First-principles data

optB88-vdW//rev-vdW-DF2 gives the reaction RhCp(CO)* → Rh(CO)* + (Cp)* on Rh(211) (remark: this method puts whole depositions too far uphill) a reaction energy (each species adsorbed separately) of 0.03 eV.